| Crystal | Symmetry | Theory | Bulk modulus [GPa] |
|---|---|---|---|
| LiZn2FeTe4 | I-42m | r2SCAN+rVV10 | 41 |